Calculated properties

| compound | case | functional | remark | relative energy with respect to the ferroelectric Pca2_1 phase [meV per formula unit] |
|---|---|---|---|---|
| antipolar orthorhombic (Pbca) Hf0.5Zr0.5O2 with Ba on 3.12% of the cation sites and Ta on 6.25% of the cation sites | stress-free, one quasi-random Zr15Hf14Ta2BaO64 cell | r2SCAN | not checked against measurements | -13.8 |
| antipolar Pbca-HfO2 with 6.25% of the host cations replaced by thulium and 1.56% of the oxygen sites left vacant to compensate | zero pressure, one Hf30Tm2O63 SQS | HSE06 on r2SCAN+rVV10 geometries | not checked against measurements | -9.1 |
| tetragonal (P42/nmc) HfO2 co-doped with Al on 6.25% and Gd on 6.25% of the cation sites, with compensating vacancies on 3.12% of the O sites | zero pressure, one Hf28Al2Gd2O62 SQS | HSE06 on r2SCAN+rVV10 geometries | the same calculation in r2SCAN+rVV10 missed its lab check; the polar phase is strongly distorted; the tetragonal cell is distorted, and is tetragonal only on average | -45.9 |
| Ba/Ta co-doped orthorhombic Pbcn ZrO2 with 6.25% Ba and 12.5% Ta on the cation sites | zero pressure, one Zr26Ta4Ba2O64 SQS | r2SCAN | not checked against measurements | -14.6 |
| P21/c-phase ZrO2 with 6.25% of the cation sites taken by Al and 3.12% of the anion sites taken by Cl | zero pressure, one Zr30Al2O62Cl2 SQS | PBEsol | not checked against measurements | -45.7 |
| antipolar orthorhombic (Pbca) HfO2 with Y on 3.12% of the cation sites and V on 3.12% of the cation sites | stress-free, one quasi-random Hf30YVO64 cell | r2SCAN+rVV10 | not checked against measurements | -15.2 |
| t-phase HfO2 (space group P42/nmc) with 3.12 cation% Ba and 3.12 cation% W | zero pressure, one Hf30BaWO64 SQS | LDA | the same calculation in r2SCAN+rVV10 missed its lab check; the tetragonal cell is distorted, and is tetragonal only on average | 35.3 |
| t-phase HfO2 (space group P42/nmc) with 3.12 cation% Ca and 6.25 cation% Ta | zero pressure, one Hf29Ta2CaO64 SQS | LDA | the same calculation in r2SCAN+rVV10 missed its lab check; the tetragonal cell is distorted, and is tetragonal only on average | 47.5 |
| antipolar Pbca-ZrO2 with 12.5% of the host cations replaced by praseodymium and 3.12% of the oxygen sites left vacant to compensate | zero pressure, one Zr28Pr4O62 SQS | HSE06 on r2SCAN+rVV10 geometries | not checked against measurements; the polar phase is strongly distorted | 8.4 |
| t-phase ZrO2 (P42/nmc) doped with 3.12% Y (cation-site basis) and 1.56% Cl (anion-site basis) | zero pressure, one Zr31YO63Cl SQS | r2SCAN | the same calculation in r2SCAN+rVV10 missed its lab check | 35.1 |
| (Zn, W) co-doped monoclinic Hf0.5Zr0.5O2 (P21/c) with 6.25% Zn and 6.25% W on the cation sites | zero pressure, one Hf14Zr14Zn2W2O64 SQS | LDA | not checked against measurements | -38.7 |
| monoclinic (P21/c) Hf0.5Zr0.5O2 with Ge on 6.25% of the cation sites and Ce on 6.25% of the cation sites | stress-free, one quasi-random Hf14Zr14Ge2Ce2O64 cell | LDA | not checked against measurements | -24.5 |
| antipolar Pbca-Hf0.75Zr0.25O2 with 6.25% of the host cations replaced by gadolinium and 1.56% of the oxygen sites left vacant to compensate | zero pressure, one Hf23Zr7Gd2O63 SQS | HSE06 on r2SCAN+rVV10 geometries | not checked against measurements | -8.9 |
| monoclinic (P21/c) Hf0.5Zr0.5O2 with Y on 3.12% of the cation sites and F on 1.56% of the anion sites | stress-free, one quasi-random Zr16Hf15YO63F cell | LDA | not checked against measurements | -40.8 |
| non-polar orthorhombic Hf0.75Zr0.25O2 (space group Pbcn) doped with 3.12 cat.% Mg and charge-balanced by oxygen vacancies on 1.56% of oxygen sites | zero pressure, one Hf23Zr8MgO63 SQS | HSE06 on r2SCAN+rVV10 geometries | not checked against measurements | 22.9 |
| monoclinic P21/c HfO2 with 3.12% Ca substitution on the cation sublattice and, on the O sublattice, 1.56% charge-compensating plus 3.12% uncompensated vacancies | zero pressure, one Hf31CaO61 SQS | r2SCAN+rVV10 | not checked against measurements; a structure wasn't relaxed in its final electronic state; sensitive to the k-mesh or electronic state | -31.4 |